With MACE-MPA-0 (machine-learned potential), we obtain for Ir2MoTa (P4/mmm) a bulk elastic modulus of 307 GPa.